Computed values

SnZnTe2 (space group P63mc), two-dimensional crystal, 2L; HISS (remark: doubtful); E_vac − E_CBM 5.75 eV